mBJ gives Hf2Nb4C5 [C2] a calculated energy gap between occupied and unoccupied states of 0.000 eV. PBE predicts that a neutral antimony-site vacancy (next to 3 Al and 1 Ga) in GaAl5As4Sb2 [P1] (24-atom cell, from the pure elements) (remark: doubtful: it includes the strain energy of another functional's geometry) has a ΔEf of 2.65 eV. PBEsol gives fluorine at the oxygen position in titanium(IV) oxide (TiO2) [Fd-3m] (1 in 16) (remark: doubtful) a net μ_spin per cell of 0.407 Bohr magnetons and a highest spin magnetic moment among all atomic sites of 0.088 Bohr magnetons. PBEsol predicts that a TiMo3CN(010) slab [Imm2] (4.2 Å film) has an electronic density of states near the Fermi level (within about 0.2 eV) of 0.656 states/eV per atom. HSE06 predicts that iron diarsenide (FeAs2) [Pnnm] has a calculated min. direct gap of 1.612 eV. PBEsol predicts that a neutral nitrogen-site vacancy (site 2 of 6) in GaAlN2 [Cm] (24-atom cell) (remark: doubtful) has a net μ_spin per cell of 0.290 Bohr magnetons and a highest spin magnetic moment among all atomic sites of 0.039 Bohr magnetons. r2SCAN gives the (001) surface of B20 NiSi [P213] (4.5 Å film) a work function φ of 4.81 eV. Experimentally, NiSi (Pnma) has a work function of 4.82 eV. PBE predicts that a neutral titanium-site vacancy in ZrTiN2 [R-3m] (28-atom cell, from the pure elements) has a ΔEf of 2.87 eV. PBEsol gives a corundum-type dititanium trioxide(0001) slab (9.3 Å film) a work function φ of 3.19 eV. In the lab, Ti2O3 (R-3c) shows a work function of 3.9 eV (single crystal, (10-12) face, UHV cleaved). PBE predicts that a neutral copper-site vacancy (11-fold site) in LaPdCu4 [R3m] (24-atom cell) has an electronic density of states near the Fermi level (within about 0.4 eV) of 0.412 states/eV per atom. PBE+D3(BJ) predicts that arsenic at the tellurium position in platinum ditelluride (PtTe2) [P-3m1] (1 in 18) has an electronic density of states near the Fermi level (within about 0.4 eV) of 0.340 states/eV per atom. LAK predicts that a neutral molybdenum-site vacancy (site 4 of 4) in Mo4SSe7 [P3m1] (36-atom cell, from the pure elements) (remark: doubtful: it includes the strain energy of another functional's geometry) has a ΔEf of 5.50 eV.